Simulation summary

Ba2LaNb5O15 (barium lanthanum niobium oxide) (space group P4/mbm, #127) | DFT-r2SCAN | rigidity modulus: 93 GPa | tensile modulus: 236 GPa